Q: What does TM give for a neutral Ir vacancy (next to 2 Fe, 8 Ir and 2 Pt) in FeIr6Pt (space group P4/mmm) (32-atom cell) (remark: doubtful)?
A: The net spin moment of the cell is 9.957 μB.